Computed values

PET-OMAD-S (machine-learned potential) gives polar orthorhombic zirconia (+1.2% shear strain between [001] and [010]) an energy relative to the unstrained cell of 0.412 meV/atom and a shear stress of 0.984 GPa.

MS0 predicts that Sc2SSe2 (space group Immm) (-1.5% biaxial strain in the (001) plane) has a volume of 23.3 Å³ per atom.